Simulation summary

Task: estimate the scalar-relativistic r²SCAN result for an isolated pair of neutral N and Al atoms (lowest electronic state found, spin-unrestricted) (remark: spin-contaminated, so the true ground state's may differ).
Answer: 2M_S at R = 0.125 Å 0.00, 2M_S at R = 1.1 Å 0.00, 2M_S at R = 1.2 Å 0.00, 2M_S at R = 1.3 Å 0.00 and 2M_S at R = 1.4 Å 0.00